Calculated properties

Calculations on CrTi8 in I4/mmm, No. 139 with r2SCAN yield a ΔEf of 0.14 eV per atom.
With HSE06, we obtain for BaSrIr2Rh4In8 in P2/m a ΔEf of -0.46 eV per atom.
Calculations on BiZrMg in P4/nmm, No. 129 with PET-OMat-S (machine-learned potential) yield a ΔEf of -0.32 eV per atom.
With PET-OMat-S (machine-learned potential), we obtain for Hf3RuCoSi4 in Cm, No. 8 a ΔEf of -0.75 eV per atom.
With PBEsol, we obtain for Ru5WSi4 in P4/mmm, No. 123 a ΔEf of -0.59 eV per atom.
Calculations on Al4Pt5PdSr2 in Cmmm, No. 65 with r2SCAN yield a ΔEf of -1.08 eV per atom.
Calculations on In7P4Sb3 in R3m, No. 160 with MACE-MPA-0 (machine-learned potential) yield a ΔEf of -0.13 eV per atom.
With r²SCAN+rVV10, we obtain for Mo2VSnSe8 in P3m1 (remark: doubtful: it includes the strain energy of another functional's geometry) a ΔEf of -0.49 eV per atom.
Calculations on Mn2Zr2CSn2 in I4/mmm, No. 139 with PBEsol yield a ΔEf of -0.40 eV per atom.
Calculations on Zr5Al2C3 in R-3m with vdW-DF-C09 yield a ΔEf of -0.83 eV per atom.
With LDA, we obtain for PtFe3 in P4/mmm, No. 123 a ΔEf of -0.02 eV per atom.
With PET-OMat-S (machine-learned potential), we obtain for Ba2ScAuS6 in Fm-3m a ΔEf of -1.08 eV per atom.
With r2SCAN, we obtain for SeO2Br2 in P4/mmm a ΔEf of 0.02 eV per atom.
Calculations on HgCdMgS3 in C222_1, No. 20 with r²SCAN+D4 (remark: doubtful: it includes the strain energy of another functional's geometry) yield a ΔEf of -0.92 eV per atom.
With r2SCAN, we obtain for HgSnPb3Se5 in R3m, No. 160 a ΔEf of -0.50 eV per atom.
Calculations on Sr3Mg2Li2As4 in P-3m1 with r2SCAN yield a ΔEf of -1.20 eV per atom.
With PBEsol, we obtain for Ni4TaZr2Si4 in Imm2, No. 44 a ΔEf of -0.87 eV per atom.
Calculations on AlNi2Nb in P4/mmm, No. 123 with PET-OMat-S (machine-learned potential) yield a ΔEf of -0.43 eV per atom.
With LDA, we obtain for IrCeGe3 in I4mm, No. 107 (remark: doubtful: it includes the strain energy of another functional's geometry) a ΔEf of -0.65 eV per atom.
With MACE-MPA-0 (machine-learned potential), we obtain for MgK2C2O6 in R-3m, No. 166 a ΔEf of -2.07 eV per atom.
Calculations on K2TeO2F4 in I4/m, No. 87 with LDA (remark: doubtful: it includes the strain energy of another functional's geometry) yield a ΔEf of -2.29 eV per atom.
Calculations on Sc3IrO in R-3c with r2SCAN yield a ΔEf of -1.83 eV per atom.
Calculations on TaNbNi in Fmmm with PBEsol yield a ΔEf of -0.22 eV per atom.
With r2SCAN, we obtain for ZnAl4As4S in R3m a ΔEf of -0.70 eV per atom.